{"formula": "MgWCl6", "sg": "R-3", "xc": "DFT-PBEsol", "compression modulus [GPa]": 29}
{"formula": "Sc2HfRh2", "sg": "P-3m1", "xc": "MACE-MPA-0 (machine-learned potential)", "compression modulus [GPa]": 114}